Simulation summary

BEEF-vdW run on MoInO4 in I41md finished: magnetic moment = 0.17 μ_B/atom
r²SCAN+rVV10 run on tetragonal MnIr₂Al₃ in No. 123, (110) facet, t_film = 8.3 Å finished: magnetic moment = 0.62 μ_B/atom
DFT-r2SCAN run on tetragonal YbFe₄Ge₂ in No. 136, (100) facet, t_film = 3.5 Å (remark: 4f moments left out) finished: magnetic moment = 1.28 μ_B/atom
DFT-PBEsol run on tetragonal HfFeGe in No. 139, (100) facet, t_film = 7.5 Å finished: magnetic moment = 0.27 μ_B/atom
WC run on tetragonal CeAu₄ZnGa in No. 119 finished: magnetic moment = 0.07 μ_B/atom
DFT-PBEsol run on tetragonal CoPd₄Al₅ in No. 123, (110) facet, t_film = 8.5 Å finished: magnetic moment = 0.03 μ_B/atom
DFT-r2SCAN run on tetragonal Fe₂CoB₂ in No. 127, (101) facet, t_film = 7.6 Å finished: magnetic moment = 1.28 μ_B/atom
HISS run on TaCrGe, (10-10) film, about 12 Å thick (on the ordered crystal's own axes), with Nb for the outermost Ta finished: magnetic moment = 0.55 μ_B/atom
DFT (LDA) run on orthorhombic RuFeSi in No. 63, (100) facet, t_film = 7.6 Å finished: magnetic moment = 0.78 μ_B/atom
DFT-HSE06 run on orthorhombic europium(II) iodide in No. 62, (100) facet, t_film = 12.1 Å finished: magnetic moment = 2.33 μ_B/atom
DFT (LDA) run on cubic SrReF₆ in No. 225 finished: magnetic moment = 0.38 μ_B/atom
DFT-r2SCAN run on trigonal CrMo₃C₂N₂ in No. 156, (112̄0) facet, t_film = 5.6 Å finished: magnetic moment = 0.24 μ_B/atom
DFT (LDA) run on UWB4 in Cmmm (remark: doubtful) finished: magnetic moment = 0.00 μ_B/atom
DFT (LDA) run on tetragonal CrRu₅Si₄ in No. 123 (remark: not the ground state) finished: magnetic moment = 0.05 μ_B/atom
r²SCAN+rVV10 run on orthorhombic Co₂Pt₆Ni in No. 69, (010) facet, t_film = 16.8 Å finished: magnetic moment = 0.82 μ_B/atom
DFT-PBEsol run on monoclinic Ce₄N₂Se₃ in No. 15 finished: magnetic moment = 0.37 μ_B/atom